DFT results

With r²SCAN+rVV10, we obtain for I4/mmm Ba2ZnN2(001) on I-42d CuAlTe2(001), fit 2 a smallest cross-interface atomic separation of 2.60 Å and a dipole-induced potential shift at the interface of -3.18 eV.
Calculations on hexagonal Ti(0001) grown on cubic Si(111) with r²SCAN+rVV10 yield a smallest cross-interface atomic separation of 2.51 Å and a dipole-induced potential shift at the interface of 0.180 eV.
Calculations on hexagonal YB2(10-10) grown on cubic CeO2(111) with r²SCAN+rVV10 yield a smallest cross-interface atomic separation of 1.40 Å and a dipole-induced potential shift at the interface of 0.412 eV.
With r²SCAN+rVV10, we obtain for orthorhombic BaAg2(112) grown on antiperovskite Sr3BiN(110), fit 2 a smallest cross-interface atomic separation of 2.59 Å and a dipole-induced potential shift at the interface of 1.12 eV.
Calculations on tetragonal Li2CN2(101) grown on SiO2(100) [I-42d] with r²SCAN+rVV10 yield a smallest cross-interface atomic separation of 1.70 Å.
Calculations on HfO2(011) [Pbca] grown on trigonal SiO2(10-10), fit 2 with r²SCAN+rVV10 yield a smallest cross-interface atomic separation of 1.64 Å.
With r²SCAN+rVV10, we obtain for tetragonal MoSi2(001) grown on antifluorite Li2O(111), fit 2 a smallest cross-interface atomic separation of 1.69 Å and a dipole-induced potential shift at the interface of 1.87 eV.
With r²SCAN+rVV10, we obtain for cubic PtSn2(110) grown on cubic GaN(110) a smallest cross-interface atomic separation of 2.31 Å and a dipole-induced potential shift at the interface of 0.324 eV.